DFT results

| formula | space group | case | method | remark | result | experiment |
|---|---|---|---|---|---|---|
| Ti3AlB | Pm-3m | -3.6% uniaxial strain along [110] | MS2 | - | density of states within about 0.2 eV of the Fermi energy 0.566 states/eV per atom | - |
| Sr2SnNbO6 | P4/mmm | - | SevenNet-0 (machine-learned potential) | - | bulk modulus 140 GPa | - |
| ordered Zn$_{2}$Sn$_{0.5}$Si$_{0.5}$O$_{4}$ | I$\bar{4}$, No. 82 | - | SevenNet-l3i5+D3(BJ) (machine-learned potential) | - | average volume per atom 12.6 Å^3/atom | - |
| tetragonal BiOCl | P4/nmm | at 8 GPa | HSE06@PBE | doubtful: the step to a band edge, which was taken from another method's bands, may not hold here | calculated energy gap 3.79 eV | BiOCl (P4/nmm) at ambient pressure: band gap = 3.3 eV |